Compound & Symmetry & Case & Functional & Remark & Result \\
\hline
CH$_2$ on Si-terminated tetragonal MoSi$_2$(112) with 6.5 CH$_3$ nm⁻² preadsorbed & - & in-plane cell area 1.24 nm² & optB88-vdW//rev-vdW-DF2 & the same calculation in rev-vdW-DF2 missed its lab check on clean surfaces; the surface itself rearranges; the layer has a lower arrangement that the search missed; may include a further rebuilding of the surface & formation energy (against CH4(g) and H2(g)) 0.88 eV; change in adsorption energy from the clean surface (positive if weaker) 0.30 eV \\
outward transport of fluorine atoms at the NiAl (100) facet terminated by aluminum & - & adsorbed fluorine at 4.5 atoms per nm² (3 per cell), only the most loosely bound atom below the surface, moving from its most favorable site between 2.15 and 4.3 Å deep to the most favorable one at most 2.15 Å deep & RPBE on rescaled rev-vdW-DF2 geometries & not checked against measurements & overall barrier (without zero-point energy) 0.13 eV \\
h-BN & P63/mmc & C on N's site next to a vacancy of B, at the measured lattice, charge -1, spin 1/2, about C1 symmetry, nucleus: N with 3 B at 1.44 to 1.47 Å, 2.79 Å from the atom with the most spin & PBEsol on HSE06 geometries & a lower, rearranged state exists & isotropic ¹⁴N hyperfine coupling a 0.19 MHz; axial ¹⁴N hyperfine coupling b (A∥ = a + 2b) 1.79 MHz; quadrupole coupling eQVzz/h of ¹⁴N -0.60 MHz; net spin on the atom (in its Voronoi cell) 0.033 electrons \\
amorphous SiO2 with 4.1 OH per nm² & - & etch step (*O)2Si(OH)2 + HF(g) → (*O)2SiF(OH) + H2O(g) (HF replacing OH), at a site where one Si atom starts bonded to O at 1.60, O at 1.63, O at 1.64, O at 1.64 Å, 1.45 nm² cell & rev-vdW-DF2//r²SCAN+rVV10 & r2SCAN+rVV10 missed its lab check on barriers; one patch of a glass that a learned potential made; one site of one small amorphous model; the surface is metastable, as it has a lower form & activation barrier (from the adsorbed state) 0.99 eV \\
otherwise H-passivated Si(001)-2×1 surface with non-rebonded SB steps & - & reaction SiH2Cl* + H* → SiH2* + HCl(g) (elimination from an adsorbed fragment; the group's Cl leaves with the other site's H) at two neighbouring atoms of a step's edge (Si-SiH2Cl and Si-H), A = 4.73 nm² per surface cell & HSE06-D3(BJ)//r²SCAN+rVV10 with a ωB97M-V cluster correction & not checked against measurements; a lower path may exist; the path ends above the lowest product, and the step's own rise may be far lower; the path's product lies well above the lowest & overall barrier (largest rise from any state to a later one, desorption included) 3.65 eV \\
ZB InP & - & indium antisite on the phosphorus site, q = -2 & r2SCAN meta-GGA & such values missed their lab check, which had only other elements; one k-point can split like atoms by about 0.3 eV & initial-state In 3d binding-energy shift from the perfect crystal (one atom 0.0 Å from the defect's centre) -2.31 eV; initial-state In 3d binding-energy shift from the perfect crystal (mean over 4 atoms 2.6 Å from the defect's centre) -1.18 eV; initial-state P 2p binding-energy shift from the perfect crystal (mean over 3 atoms 4.2 Å from the defect's centre) -0.54 eV; initial-state P 2p binding-energy shift from the perfect crystal (mean over 8 atoms 4.3 Å from the defect's centre) -0.55 eV \\
OH-terminated m-HfO$_2$(-111) (terminal OH: 2.3 nm⁻², bridging OH: 2.3 nm⁻²) & - & C atom (bonded to 3 H and N; one of 6 alike) of intact adsorbed HfCp(NMe2)3, surface coverage 0.76 nm⁻² & r²SCAN ΔSCF on r²SCAN+rVV10 geometries & not checked against measurements & core-level C 1s binding-energy shift (relative to C bonded to 3 H and N in gaseous HfCp(NMe2)3) -0.23 eV; initial-state part of the C 1s shift (relative to C bonded to 3 H and N in gaseous HfCp(NMe2)3) 1.11 eV \\
amorphous In-Ga-Zn-O (In:Ga:Zn = 10:1:1) & - & In atom (neighbours O at 2.03, 2.07, 2.10 and 2.15 Å; nearest metal In at 3.21 Å; 2.39 Å from the defect) at an O vacancy holding one H (charge 0; as H on metal; the missing O was bonded to 2 In and 1 Ga; nearest metals In at 2.1 Å, Ga at 2.2 Å, In at 2.4 Å, Zn at 3.8 Å and In at 3.9 Å) & r2SCAN meta-GGA & a learned potential made the glass; it may ionize in a larger cell; this form is never the stable one in HSE06 & net s spin on the atom (in its PAW sphere) 0.007 electrons; net p spin on the atom (in its PAW sphere) 0.009 electrons; net d spin on the atom (in its PAW sphere) 0.005 electrons \\
C & Fd-3m & Sc on C's site, net spin 0 μB at charge +1 and 1 μB at charge 0 & HSE06 hybrid DFT & the spin is unsure; may be a broken-symmetry spin state; such values missed their lab check & relaxation energy (charge +1, from the geometry of charge 0) 0.13 eV; Huang Rhys factor (charge +1, from the geometry of charge 0) 3.8; effective phonon energy (charge +1, along the +1/0 configuration coordinate) 34 meV; relaxation energy (charge 0, from the geometry of charge +1) 0.12 eV; Huang Rhys factor (charge 0, from the geometry of charge +1) 3.7; effective phonon energy (charge 0, along the +1/0 configuration coordinate) 33 meV \\
amorphous In-Zn oxide (In:Zn = 2:1) & - & O atom (neighbours In at 2.16 Å (which has 3 O), In at 2.20 Å (5 O), In at 2.21 Å (6 O), In at 2.44 Å (5 O); 2.79 Å from the defect) at an O vacancy with one H 3.3 Å away (charge 0; as H on metal; the missing O was bonded to 1 In and 2 Zn; the metals nearest to the vacant site are In at 2.0 Å, In at 2.0 Å, In at 2.6 Å, In at 2.7 Å and In at 3.8 Å) & LAK on r²SCAN geometries & a learned potential made the glass; it may ionize in a larger cell; this form is never the stable one in HSE06 & net s spin on the atom (in its PAW sphere) 0.005 electrons; net p spin on the atom (in its PAW sphere) 0.054 electrons \\
gaseous Ru(dmpd)2 & - & name: bis(2,4-dimethylpentadienyl)ruthenium & G0W0@ωB97X-D3(BJ)//ωB97X-D3(BJ) & not checked against measurements & binding energy of occupied level 19 (counted from the highest, with levels of like energy grouped) 15.1 eV; binding energy of occupied level 20 (counted from the highest, with levels of like energy grouped) 15.9 eV; binding energy of occupied level 21 (counted from the highest, with levels of like energy grouped) 16.9 eV; binding energy of occupied level 22 (counted from the highest, with levels of like energy grouped) 18.5 eV; binding energy of occupied level 23 (counted from the highest, with levels of like energy grouped) 21.6 eV; binding energy of occupied level 24 (counted from the highest, with levels of like energy grouped) 22.4 eV \\
amorphous In-Ga-Zn-O (In:Ga:Zn = 3:1:1) & - & O atom (of a hydroxyl; neighbours Ga at 1.99 Å (which has 6 O), In at 2.21 Å (5 O), In at 2.51 Å (6 O); H at 0.982 Å; 0.98 Å from the defect) at interstitial H (charge +1; as a hydroxyl; nearest metals Ga at 2.4 Å, In at 2.6 Å, In at 2.7 Å, Zn at 2.8 Å and In at 3.0 Å) & r2SCAN meta-GGA & not checked against measurements; a learned potential made the glass; without the cell's charged background, about 0.2 eV higher per unit of positive charge; with the core hole its sign may differ & initial-state O 1s binding-energy shift (relative to its element's mean in the defect-free film) 1.01 eV; initial-state O 1s binding-energy shift (relative to the same atom without the defect) 1.16 eV \\
a single W adatom on Au(111) under 1.5% of biaxial tension & - & - & RPBE & the same calculation in r2SCAN+rVV10 missed its lab check on metal adatoms; the adatom is metastable, as it's lower once it enters or rearranges the surface & adsorption energy from the free atom (negative if bound) -2.811 eV \\
monoclinic ZrO$_2$ & - & iridium dopant on a zirconium site, charge +2, spin 3/2, about C1 symmetry, nucleus: O with 1 Ir at 1.98 Å and 3 Zr at 2.23 to 2.42 Å, 1.98 Å from the atom with the most spin & PBEsol on HSE06 geometries & - & isotropic ¹⁷O hyperfine coupling a -2.44 MHz; axial ¹⁷O hyperfine coupling b (A∥ = a + 2b) 4.12 MHz; quadrupole coupling eQVzz/h of ¹⁷O -4.18 MHz; net spin on the atom (in its Voronoi cell) 0.149 electrons \\
Ge–Ge bond scission by OH⁻ in water for the germanium model cluster Ge(OH)$_2$F–GeH$_3$ & - & extra explicit waters: 3, etchant: 1 M, mechanism: associative & r²SCAN-D4/SMD//B3LYP-D4 & this method missed its lab check & Gibbs energy of the reactant complex relative to the separated reactants (25 °C) -8.6 kJ/mol; Gibbs energy of the first transition state relative to the separated reactants (Ge-O forms and 2 H transfers, 25 °C) 10.4 kJ/mol; Gibbs energy of the first intermediate relative to the separated reactants (adduct, 25 °C) -20.0 kJ/mol; Gibbs energy of the second transition state relative to the separated reactants (Ge-Ge breaks, 25 °C) 67.9 kJ/mol; Gibbs energy of the second intermediate relative to the separated reactants (with the bond broken and a new group on the center, 25 °C) 57.2 kJ/mol; Gibbs energy of the third transition state relative to the separated reactants (Ge-O forms, 25 °C) 61.3 kJ/mol \\
elementary step SiCl$_4$* → SiCl$_3$* + Cl* on CoSi$_2$(111) (Si termination) with CH$_2$CHCH$_2$ pre-adsorbed at 6.3 per nm² & - & in-plane cell area 1.12 nm² & harmonic transition-state theory on RPBE//rev-vdW-DF2 & the barrier may be too high, as the path starts above the reactants' lowest state; the surface itself rearranges; the layer rearranges into a higher form than its reference, and a lower one may exist; the search may have missed a lower arrangement of the layer; the barrier may be too low, as DFT didn't follow the whole path; may be too fast, as any rise to the separated fragments isn't counted & log10 of the reaction probability per collision from the gas (300 °C, if the layer doesn't block it) -33.0 \\